Formula & Space group & System & Functional & Change of the net moment by a vacancy [μB] \\
\hline
orthorhombic Ca2O3Pd & Immm, orthorhombic & neutral O monovacancy & DFT-r2SCAN & 0.00 \\